Ge6SSeTe4 in Pm by BEEF-vdW → calculated widest gap in the density of states around E_F 0.249 eV, calculated gap between the highest occupied and lowest unoccupied levels 0.249 eV
In3Ga3B2As8 in Pm by HSE06 → calculated widest gap in the density of states around E_F 0.466 eV, calculated gap between the highest occupied and lowest unoccupied levels 0.466 eV
BiInMn₂O₆ in R3 by HSE06 → calculated widest gap in the density of states around E_F 1.717 eV, calculated gap between the highest occupied and lowest unoccupied levels 1.717 eV, largest local magnetic moment (spin contribution) 4.315 Bohr magnetons
RuI₃, ultrathin sheet by HSE12 (remark: doubtful) → calculated widest gap in the density of states around E_F 1.543 eV